With HSE06, we obtain for the point defect Sb_Se (next to 1 Mg and 3 Zn) in Zn2Mg2Se3Te [Cm] (substitution level 1/12) a computed widest gap near the Fermi level of 1.399 eV, a computed gap between filled and empty levels of 0.861 eV, a net spin moment of the cell of 1 μB and a largest spin moment on one atom of 0.401 μB.
Calculations on the point defect Ni_Cu in BiCuAu5 [P4/mmm] (substitution level 1/4) with PBEsol yield a density of states within about 0.4 eV of the Fermi level of 0.420 states/eV per atom.
Calculations on PtVTiSe6 [Cm] with rVV10 yield a mean spacing of the layers of 5.983 Å.
Calculations on the (101) surface of Ti4Fe [I4/m] (11.0 Å film) with r²SCAN yield a density of states within about 0.2 eV of the Fermi level of 1.020 states/eV per atom.
With PBEsol, we obtain for the (110) surface of Pd2AgGa [P4/mmm] (4.1 Å film) (remark: doubtful) a density of states within about 0.2 eV of the Fermi level of 0.493 states/eV per atom.
Calculations on Li substituting for Ge in Fe3Ge [Pm-3m] (1 in 8) with PBEsol yield a substitution energy of 1.20 eV.
Calculations on the neutral point defect Te_Zn (next to 4 Te) in ordered ZnSe0.5Te0.5 [Pmm2] (24 atoms per supercell, pure elements as reference) with HSE06 (remark: doubtful: it includes the strain energy of another functional's geometry) yield a formation energy of 3.67 eV.
With PBEsol, we obtain for the (100) surface of TiNi2Si2 [P4/nmm] (5.4 Å film) a density of states within about 0.2 eV of the Fermi level of 0.761 states/eV per atom.
With r²SCAN+D3(BJ), we obtain for Be substituting for In (3-fold site) in In3Se4 [R-3m] (1 in 12) a lattice constant a of 3.955 Å, a lattice constant c of 38.60 Å, a mean distance from the doped site to its 3 nearest neighbours of 2.184 Å and a change in volume per atom of -1.113 %.
Calculations on the point defect Pt_Pb in pyrite-type PbO2 (substitution level 1/8) with HSE03 yield a computed gap between filled and empty levels of 0.044 eV.
With r²SCAN, we obtain for Co2HfBSi [I4mm] a density of states within about 0.4 eV of the Fermi level of 0.429 states/eV per atom.
With HSE06, we obtain for CoCaF4(001) surface [I4_1/a] (film thickness 5.5 Å) an ionization potential of 7.43 eV.
With PBEsol, we obtain for PtIrTi(10-10) surface [P6_3/mmc] (film thickness 11.3 Å) a work function of 3.89 eV.
Calculations on Ni4ScLa [F-43m] with HSE06 yield a density of states within about 0.4 eV of the Fermi level of 0.373 states/eV per atom.
With vdW-DF-C09, we obtain for CdGeN2(110) surface [I-42d] (film thickness 6.9 Å) a computed band gap of 0.92 eV.
With r²SCAN, we obtain for Al3Ti2(100) surface [I4/mmm] (film thickness 7.0 Å) a work function of 3.59 eV.
Calculations on the (100) surface of Hf2Zr3Rh3 [Immm] (6.8 Å film) with PBEsol yield a work function of 3.77 eV.
Calculations on ZrCaP2 [R3m] with r²SCAN yield a volume of 21.7 Å³ per atom.
With LDA, we obtain for HfWN2 [P-6] a density of states within about 0.4 eV of the Fermi level of 0.169 states/eV per atom.
Calculations on a (11-20)-oriented film of HgAsP (≈9-Å-thick layer, indices in the ordered crystal's lattice basis) with PBEsol yield a lattice constant a of 5.876 Å, a lattice constant b of 7.367 Å, a mean distance to the nearest neighbour of 2.474 Å and a height between the outermost atoms of 7.383 Å.
With r²SCAN, we obtain for the (10-10) surface of Zr6GeSb2 [P-62m] (13.0 Å film) a surface energy of 1.58 J/m².
Calculations on alpha-WO3 [P4/nmm] with r²SCAN yield a bulk modulus of 176 GPa. In experiments on WO3 (P21/c), the bulk modulus is 27 GPa.
With PBEsol, we obtain for a (010) film of MoPt5 (about 12 Å thick) a density of states within about 0.2 eV of the Fermi level of 1.256 states/eV per atom.
With rVV10, we obtain for InMoO4 [Cmmm] a net magnetic moment of 0.17 μB per atom.